DFT results

## LuRuO₄ (P2₁/c, no. 14)
r²SCAN shifted to the HSE06 gap results
zero-frequency electronic refractive index: 2.80
ε_inf: 7.87
refractive index at 589 nm: 3.55
long-wavelength refractive-index anisotropy: 0.208
589 nm birefringence: 0.406
absorption threshold for vertical transitions at α = 1 μm⁻¹: 1.95 eV

## CsTlPb2Cl6 (Amm2)
r²SCAN shifted to the HSE06 gap+SOC results
zero-frequency electronic refractive index: 2.01
ε_inf: 4.05
refractive index at 589 nm: 2.16
long-wavelength refractive-index anisotropy: 0.049
589 nm birefringence: 0.085
absorption threshold for vertical transitions at α = 1 μm⁻¹: 2.26 eV

## Na₂(OH)I (P2₁/m, no. 11)
r²SCAN shifted to the HSE06 gap results
zero-frequency electronic refractive index: 1.74
ε_inf: 3.03
refractive index at 589 nm: 1.78
long-wavelength refractive-index anisotropy: 0.016
589 nm birefringence: 0.014
Abbe number: 27

## beta-cupric pyrophosphate
r²SCAN shifted to the HSE06 gap results
zero-frequency electronic refractive index: 1.75
ε_inf: 3.08
refractive index at 589 nm: 1.79
long-wavelength refractive-index anisotropy: 0.193
589 nm birefringence: 0.222
Abbe number: 31

## AgSeH (Aem2)
r²SCAN+rVV10 shifted to the HSE06 gap results
zero-frequency electronic refractive index: 2.39
ε_inf: 5.73
refractive index at 589 nm: 2.62
long-wavelength refractive-index anisotropy: 0.027
589 nm birefringence: 0.141
absorption threshold for vertical transitions at α = 1 μm⁻¹: 2.41 eV

## CsAgCu₂S₂ (C2/m, no. 12)
r²SCAN+rVV10 shifted to the HSE06 gap results
zero-frequency electronic refractive index: 2.19
ε_inf: 4.79
refractive index at 589 nm: 2.35
long-wavelength refractive-index anisotropy: 0.219
589 nm birefringence: 0.361
Abbe number: 8.0

## MnNpI₆ (P-31m, no. 162)
r²SCAN+U+rVV10 shifted to the HSE06 gap results
zero-frequency electronic refractive index: 2.19
ε_inf: 4.79
refractive index at 589 nm: 2.52
long-wavelength refractive-index anisotropy: 0.089
589 nm birefringence: 0.136
absorption threshold for vertical transitions at α = 1 μm⁻¹: 2.09 eV

## NaTl3Cr2O8 (P-3m1)
r²SCAN shifted to the HSE06 gap results
zero-frequency electronic refractive index: 2.20
ε_inf: 4.86
refractive index at 589 nm: 2.32
long-wavelength refractive-index anisotropy: 0.002
589 nm birefringence: 0.020
Abbe number: 14

## Fr₂KScF₆ (Fm-3m, no. 225)
r²SCAN shifted to the HSE06 gap+SOC results
zero-frequency electronic refractive index: 1.54
ε_inf: 2.38
refractive index at 589 nm: 1.55
Abbe number: 78
absorption threshold for vertical transitions at α = 1 μm⁻¹: 8.51 eV
calculated onset–gap separation (E_onset − E_gap): 0.05 eV

## Cs₂Mo₄O₁₃ (caesium tetramolybdate) (P-1, no. 2)
r²SCAN shifted to the HSE06 gap results
zero-frequency electronic refractive index: 1.98
ε_inf: 3.93
refractive index at 589 nm: 2.04
long-wavelength refractive-index anisotropy: 0.042
589 nm birefringence: 0.042
Abbe number: 25

## CuP₃O₉ (Cc, no. 9)
r²SCAN shifted to the HSE06 gap results
zero-frequency electronic refractive index: 1.93
ε_inf: 3.71
refractive index at 589 nm: 2.21
long-wavelength refractive-index anisotropy: 0.168
589 nm birefringence: 0.355
absorption threshold for vertical transitions at α = 1 μm⁻¹: 2.43 eV

## UO₂(SeO₄) (uranyl selenate) (P2₁/c, no. 14)
r²SCAN shifted to the HSE06 gap+SOC results
zero-frequency electronic refractive index: 1.82
ε_inf: 3.33
refractive index at 589 nm: 1.86
long-wavelength refractive-index anisotropy: 0.054
589 nm birefringence: 0.042
Abbe number: 29

## Na₅MnZr₂F₁₅ (Cmcm, no. 63)
r²SCAN+U shifted to the HSE06 gap results
zero-frequency electronic refractive index: 1.45
ε_inf: 2.12
refractive index at 589 nm: 1.46
long-wavelength refractive-index anisotropy: 0.009
589 nm birefringence: 0.009
Abbe number: 77

## CsAg₂InCl₆ (R3, no. 146)
r²SCAN+rVV10 shifted to the HSE06 gap results
zero-frequency electronic refractive index: 1.85
ε_inf: 3.44
refractive index at 589 nm: 1.90
long-wavelength refractive-index anisotropy: 0.007
589 nm birefringence: 0.007
Abbe number: 27

## AgAuF₃ (P2₁/c, no. 14)
r²SCAN shifted to the HSE06 gap results
zero-frequency electronic refractive index: 2.25
ε_inf: 5.07
refractive index at 589 nm: 2.74
long-wavelength refractive-index anisotropy: 0.306
589 nm birefringence: 0.582
absorption threshold for vertical transitions at α = 1 μm⁻¹: 2.26 eV

## K₂AuAs (Cmcm, no. 63)
r²SCAN+rVV10 shifted to the HSE06 gap results
zero-frequency electronic refractive index: 2.68
ε_inf: 7.19
refractive index at 589 nm: 3.46
long-wavelength refractive-index anisotropy: 0.637
589 nm birefringence: 1.260
absorption threshold for vertical transitions at α = 1 μm⁻¹: 2.04 eV

## C15H15F2N3O4S (P-1)
r²SCAN+rVV10 shifted to the HSE06 gap results
zero-frequency electronic refractive index: 1.83
ε_inf: 3.36
refractive index at 589 nm: 1.96
long-wavelength refractive-index anisotropy: 0.586
589 nm birefringence: 0.845
absorption threshold for vertical transitions at α = 1 μm⁻¹: 2.93 eV

## LiSH (lithium hydrogen sulfide) (Pmc2₁, no. 26)
r²SCAN shifted to the HSE06 gap results
zero-frequency electronic refractive index: 1.76
ε_inf: 3.08
refractive index at 589 nm: 1.79
long-wavelength refractive-index anisotropy: 0.038
589 nm birefringence: 0.036
Abbe number: 33

## Rb₂TlInO₄ (P2/m, no. 10)
r²SCAN shifted to the HSE06 gap results
zero-frequency electronic refractive index: 2.02
ε_inf: 4.06
refractive index at 589 nm: 2.09
long-wavelength refractive-index anisotropy: 0.114
589 nm birefringence: 0.127
absorption threshold for vertical transitions at α = 1 μm⁻¹: 3.03 eV

## Ba(NH₃)(BH₄)₂ (Pnma, no. 62)
r²SCAN shifted to the HSE06 gap results
zero-frequency electronic refractive index: 1.62
ε_inf: 2.61
refractive index at 589 nm: 1.64
long-wavelength refractive-index anisotropy: 0.003
589 nm birefringence: 0.004
Abbe number: 49

## Gd₆IrO₁₂ (R-3, no. 148)
r²SCAN shifted to the HSE06 gap results
zero-frequency electronic refractive index: 2.26
ε_inf: 5.11
refractive index at 589 nm: 2.62
long-wavelength refractive-index anisotropy: 0.006
589 nm birefringence: 0.229
absorption threshold for vertical transitions at α = 1 μm⁻¹: 2.12 eV

## K₂PoTeO₆ (Fm-3m, no. 225)
r²SCAN shifted to the HSE06 gap results
zero-frequency electronic refractive index: 2.14
ε_inf: 4.59
refractive index at 589 nm: 2.25
absorption threshold for vertical transitions at α = 1 μm⁻¹: 3.46 eV
calculated onset–gap separation (E_onset − E_gap): 1.46 eV
absorption threshold for vertical transitions at α = 10 μm⁻¹: 3.74 eV

## K4P21I (Cmcm)
r²SCAN+rVV10 shifted to the HSE06 gap results
zero-frequency electronic refractive index: 2.51
ε_inf: 6.30
refractive index at 589 nm: 2.73
long-wavelength refractive-index anisotropy: 0.224
589 nm birefringence: 0.279
absorption threshold for vertical transitions at α = 1 μm⁻¹: 2.44 eV

## PbZrO₃ (lead zirconium oxide) (I4/mcm, no. 140)
r²SCAN shifted to the HSE06 gap results
zero-frequency electronic refractive index: 2.39
ε_inf: 5.69
refractive index at 589 nm: 2.48
long-wavelength refractive-index anisotropy: 0.030
589 nm birefringence: 0.024
Abbe number: 19
lab value: PbZrO3 (Pbam): refractive index 2.18 (at 589 nm, middle principal value), electronic permittivity 4.8